At the r²SCAN level, trigonal ZrHf₂SSe₅ (space group P3m1) (remark: doubtful: it includes the strain energy of another functional's geometry) shows an E_f of -1.61 eV atom⁻¹. According to PBEsol, tetragonal MnFe₂Pt (space group I4/mmm) (remark: not the ground state) has an E_f of 0.02 eV atom⁻¹. At the PBEsol level, tetragonal ordered NiGa₀.₅Al₀.₅ (space group P4/mmm) shows an E_f of -0.56 eV atom⁻¹. At the TM level, rhombohedral ordered Mg₀.₈Zn₀.₂S₀.₆Se₀.₄ (space group R3m) shows an E_f of -1.25 eV atom⁻¹. At the PBEsol level, TiW2CN2 (space group P3m1) shows an E_f of -0.71 eV atom⁻¹. According to r²SCAN+rVV10, tetragonal SrCu₂In₂ (space group I4/mmm) has an E_f of -0.25 eV atom⁻¹. According to LDA, Cr2Ru3Ir3 (space group Fmmm) (remark: doubtful: it includes the strain energy of another functional's geometry) has an E_f of -0.04 eV atom⁻¹. At the PBEsol level, cubic BaSrAuSb (space group F4̄3m) shows an E_f of -0.91 eV atom⁻¹. According to r²SCAN, monoclinic Mg₃Zn₃S₂Se₄ (space group Cm) has an E_f of -1.21 eV atom⁻¹. At the AM05 level, orthorhombic ordered W₀.₅Mo₀.₅C (space group Amm2) (remark: doubtful: it includes the strain energy of another functional's geometry) shows an E_f of -0.21 eV atom⁻¹. According to PBEsol, trigonal TlAlPAs (space group P3m1) has an E_f of -0.10 eV atom⁻¹. At the LAK level, tetragonal LaCoIrGe₂ (space group I4̄m2) shows an E_f of -0.64 eV atom⁻¹. At the HSE06 level, tetragonal TiTaAl₆ (space group P4/mmm) (remark: doubtful: it includes the strain energy of another functional's geometry) shows an E_f of -0.42 eV atom⁻¹. At the HSE06 level, Au4CuSi (space group P4/mmm) shows an E_f of 0.10 eV atom⁻¹. According to LDA, half-Heusler MgCuSb (space group F-43m) has an E_f of -0.31 eV atom⁻¹. At the HSE06 level, tetragonal ordered PtNiGe₀.₅Si₀.₅ (space group P4mm) shows an E_f of -0.64 eV atom⁻¹.